Cl-terminated Si(100)-(2×1) (one Cl per dimer atom), one impact of a neutral 35 eV Ar atom, incident along the normal, aimed at a point 0.1 Å from the highest atom, which is Cl, on a line that passes 0.10 Å from Cl 1.9 Å above the top and 0.67 Å from Si at the top, slab at 0 K, at the moment of the greatest force on the projectile by r²SCAN (remark: not checked against measurements; one trajectory, not a mean) → potential energy U, with U = 0 for the slab at rest and the projectile infinitely far away 18.80 eV
pristine platinum (111) surface, one impact of a neutral 6.8 eV Xe atom, incidence angle 30° from the surface normal, impact parameters 1.38 and 1.12 Å to two top-layer Pt atoms, slab at 0 K, at peak force on the projectile by PBEsol on r2SCAN geometries (remark: not checked against measurements; one trajectory, not a mean) → potential energy U, with U = 0 for the slab at rest and the projectile infinitely far away 2.67 eV
bare W(110), one impact of a neutral 35 eV Ar atom, incident along the normal, on a line that passes 0.87 Å from W at the top and 0.84 Å from W 2.1 Å below the top, slab at 0 K, at the moment of the greatest force on the projectile by RPBE on r2SCAN geometries (remark: not checked against measurements; one trajectory, not a mean) → potential energy U, with U = 0 for the slab at rest and the projectile infinitely far away 22.82 eV